Ga5Al3As8 (Amm2); DFT (r2SCAN); formation enthalpy: -0.52 eV per atom
cubic perovskite SnHfO3; hybrid DFT (HSE06) (remark: doubtful: it includes the strain energy of another functional's geometry); formation enthalpy: -2.37 eV per atom
Cd4Zn3S5Te2 (R3m, No. 160); PBEsol+D3(BJ) (remark: doubtful: it includes the strain energy of another functional's geometry); formation enthalpy: -0.51 eV per atom
TiVW2N4 (Amm2, No. 38); DFT (PBEsol); formation enthalpy: -1.08 eV per atom